DFT results

HfBaO₂S [P4/mmm] by DFT (PBEsol) -> lattice parameter along the a axis 4.216 angstrom, c lattice constant 5.026 angstrom, crystal density 7.061 g/cc, average distance from each atom to its closest neighbor 2.364 angstrom